HSE06-D3(BJ) on r2SCAN+rVV10 geometries predicts that one HF molecule on free-standing nanoporous graphene (one C6 ring removed, 6 pore-edge C atoms replaced by N) (remark: r2SCAN+rVV10 missed its lab check on the few such cases measured; partly strain, at r2SCAN+rVV10's lattice constant; only a gas that has settled in a well meets a barrier) has an energy relative to the free gas (at the transition state for passing through) of -0.094 eV. rev-vdW-DF2 on r2SCAN+rVV10 geometries predicts that one HF molecule on free-standing monolayer h-BN with a ten-atom hole (two fused rings) whose 8 rim atoms each carry one H (the relaxed defect's two sides differ, and one is called the upper) (remark: r2SCAN+rVV10 missed its lab check on the few such cases measured; partly strain, at r2SCAN+rVV10's lattice constant; only a gas that has settled in a well meets a barrier) has an energy relative to the free gas (at the transition state for passing through) of -0.24 eV.